Computed values

Calculations on the (100) facet of PtNiGeSi (space group Pmn2₁) (3.5-Å-thick slab) with PBEsol yield an electronic density of states near the Fermi level (within about 0.2 eV) of 0.601 states/eV per atom.